Calculated properties

| Formula | Space group | expt. | Functional | Remark | K_0 [GPa] |
|---|---|---|---|---|---|
| HfZrTi2N4 | I4/mmm | - | PET-OMAD-S (machine-learned potential) | - | 267 |
| ZrNi₂Ag₃ | P6/mmm, hexagonal | - | PBEsol | - | 145 |
| SrMgPd2Zn2 | P-3m1 | - | PBEsol | - | 66 |
| Y₃InO₆ | R3, rhombohedral | - | HSEsol | - | 162 |
| RuCu₃ | Cmmm, orthorhombic | - | PBEsol | - | 206 |
| Ti₃Pt₂Al | P4/mmm, tetragonal | - | HSE06 | - | 175 |
| Sc₂Se₃ | Pnma, orthorhombic | - | rVV10 | - | 72 |
| Ru₃Al₅ | Pmm2, orthorhombic | - | PET-MAD-S 1.6 (machine-learned potential) | - | 143 |
| Zr₃Mn₃Co₃SiGe₂ | Imm2, orthorhombic | - | PBEsol | - | 203 |
| Sr₄As₂N | I4/mmm, tetragonal | - | PBEsol | - | 46 |
| Ba₂PtAl₂ | R3̄m, rhombohedral | - | MACE-MPA-0 (machine-learned potential) | - | 14 |
| YZn2Ge2 | P-3m1 | - | MACE-MPA-0 (machine-learned potential) | - | 71 |
| PbSi₇C₂Ge₆ | Imm2, orthorhombic | - | PBEsol | - | 72 |
| NiCuAg₃ | Cm, monoclinic | - | PET-OMat-S (machine-learned potential) | - | 107 |
| HfRuRhIn | F4̄3m, cubic | - | PBEsol | - | 203 |
| Na₂ZnGeTe₄ | I4̄, tetragonal | - | PET-OMat-S (machine-learned potential) | - | 20 |
| BaZnCd3 | I4mm | - | HSE06 | - | 36 |
| TiZnB | P-3m1 | - | MACE-MPA-0 (machine-learned potential) | - | 121 |
| BaN₆ | Fddd, orthorhombic | BaN6 (P21/m): bulk modulus = 42 GPa | PBEsol | - | 33 |
| NbSi₂C₃ | I4̄m2, tetragonal | - | PBEsol | - | 207 |
| SrAu₂GaSn | I4̄m2, tetragonal | - | PET-MAD-S 1.6 (machine-learned potential) | - | 68 |
| CoMgSb | F4̄3m, cubic | - | HSE06 | - | 99 |
| IrRhCuSi | F4̄3m, cubic | - | PET-MAD-S 1.6 (machine-learned potential) | - | 236 |
| CsYSeTe | R3m, rhombohedral | - | PBEsol | - | 34 |
| CoRuPd4Al6 | I4/mmm | - | HISS | - | 181 |
| ordered In₀.₈Ga₀.₂Sb | I4̄, tetragonal | - | PBEsol | - | 44 |
| DyFe2O6 | P-31m | - | CHGNet 0.3.0 (machine-learned potential) | - | 114 |
| SrCa3SiGeO8 | C2 | - | PBEsol | - | 97 |
| AgCuAl2 | Cm | - | EAM (force field) | doubtful: it relaxed to a cell whose proportions differ from the given one's by over 8% | 120 |
| Sr₂NiCuSb₂ | P6̄m2, hexagonal | - | SevenNet-l3i5 (machine-learned potential) | - | 53 |
| HfRhCuAl | F4̄3m, cubic | - | PBEsol | - | 173 |
| ZnCd₃SSeTe₂ | Cm, monoclinic | - | MACE-MPA-0 (machine-learned potential) | - | 42 |